First-principles data

When Zn on Al's site near the interface of amorphous Al2O3 on amorphous In3GaZn2O8 (5.2 Å into the amorphous Al2O3 from interface 1, at a site bonded to 5 O) is calculated with HISS (remark: one site in one model; shallow levels aren't counted), the equilibrium trap charge state with EF at Ev of a-In3GaZn2O8 is 0.00 e and the equilibrium charge state at EF = EC in a-In3GaZn2O8 is -1 e.